Calculated properties

ZnTiGa2 in P4/mmm, on the lattice of MgTiGa2 / DFT-HSE06 / density of states within about 0.2 eV of the Fermi level: 0.248 states/eV per atom / mean Fermi velocity: 7.967 10⁵ m/s / shear modulus (Hill average): 54.42 GPa / Young's modulus (Hill average): 132.4 GPa / elastic constant C11: 158.7 GPa / elastic constant C12: 27.04 GPa
tetragonal HfRu2NiGe2 in P-4m2 / DFT-r2SCAN / density of states within about 0.2 eV of the Fermi level: 0.356 states/eV per atom
NiTa2Se6 in C2/m, at 0.5 GPa / DFT-HSE06 / density of states within about 0.2 eV of the Fermi level: 0.142 states/eV per atom
tetragonal AgCu3Au3 in I4mm / DFT-r2SCAN / density of states within about 0.2 eV of the Fermi level: 0.275 states/eV per atom
tetragonal ScCu2Co in P4/mmm / DFT-PBEsol / density of states within about 0.2 eV of the Fermi level: 0.220 states/eV per atom / mean Fermi velocity: 3.612 10⁵ m/s
rhombohedral Mg2RhCuO6 in R3, +3% uniaxial strain along [11-20] / v2-sregTM (remark: doubtful: the average over energy may be far from the value at the Fermi level itself, and can even change the other way) / density of states within about 0.2 eV of the Fermi level: 0.594 states/eV per atom
tetragonal Ir5Ni3 in I-4m2 / TM / density of states within about 0.2 eV of the Fermi level: 1.630 states/eV per atom
tetragonal Ru2PtNiAl4 in P4mm / optB88-vdW / density of states within about 0.2 eV of the Fermi level: 0.425 states/eV per atom